Calculated properties

FeRuRh₁₀ [C2/m, No. 12] was studied in PBEsol (remark: not the ground state), where its mixing energy relative to RuRh₅ and FeRh₅ in the Cmmm structure equals 0.203 meV/atom, its ν (Hill average) equals 0.257, its longitudinal sound speed in the polycrystalline material equals 6.405 km s⁻¹, its transverse wave speed cT in a polycrystalline solid equals 3.666 km s⁻¹ and its elastic Debye temperature θD equals 511.1 K.